Computed values

## monoclinic Fr3At2IBr3Cl3 in Cm, monoclinic
HSEsol results
calculated E_gap: 2.85 eV

## rhombohedral Ba2Mg3Al in R-3m, rhombohedral
SevenNet-0 (machine-learned potential) results
compression modulus: 25 GPa